Simulation summary

formula & space group & theory & remark & formation energy per atom [eV/atom] \\
\hline
SnCu2Ca & R-3m & DFT (PBEsol) & - & -0.25 \\
AgGaGeSe4 & I-4 & DFT (PBEsol) & - & -0.35 \\
AlAgAu2 & Immm & SevenNet-0 (machine-learned potential) & - & -0.23 \\
HgInPSe & R3m & HSE06 hybrid DFT & doubtful: it includes the strain energy of another functional's geometry & -0.33 \\
Ag3As & Pm-3m & DFT (PBEsol) & - & 0.42 \\
Sn2Cd2ZnTe5 & R3m & r2SCAN meta-GGA & - & -0.30 \\
GaAuHf4 & I422 & AM05 & - & -0.38 \\
Ag3Cu & Pm-3m & PET-OMAD-S (machine-learned potential) & - & 0.07 \\
Pd2Hf & P6/mmm & r2SCAN+SOC & - & -0.51 \\
ordered W0.5Mo0.5O3 & R3m & AM05 & doubtful: it includes the strain energy of another functional's geometry & -1.97 \\
Cu2AuPd5 & I4/mmm & rev-vdW-DF2 & doubtful: it includes the strain energy of another functional's geometry & -0.07 \\
WPtAl & P4/nmm & PET-OMat-S (machine-learned potential) & - & -0.31 \\
LaHgHfSb3 & P21/m & r2SCAN+D3(BJ) & - & -0.69 \\
SnZnLa2 & Pmm2 & DFT (PBEsol) & - & -0.54 \\
Cd3Zr & P4/mmm & HSE06 hybrid DFT & doubtful: it includes the strain energy of another functional's geometry & -0.10 \\
Al2NaS3I & Cm & PET-MAD-S 1.6 (machine-learned potential) & - & -1.30 \\
ordered Ta0.5Nb2.5Si2 & P4/m & r2SCAN meta-GGA & - & -0.70 \\
HgAt & F-43m & PET-MAD-S 1.6 (machine-learned potential) & - & -0.02 \\
Cs2TeF4Cl2 & I4/mmm & AM05 & - & -2.09 \\
TiSc2CaO6 & R3 & MS-PBEl & - & -3.29 \\
Ru2MnAs & Fm-3m & SevenNet-0 (machine-learned potential) & - & -0.16 \\
ZnAuZr2 & Pmmm & OFR2 & - & -0.39 \\
ordered V4Mo0.5W0.5Al & I4/mmm & r2SCAN+SOC & - & -0.13 \\
MgTa3B8 & P6/mmm & HSE06 hybrid DFT & - & -0.62 \\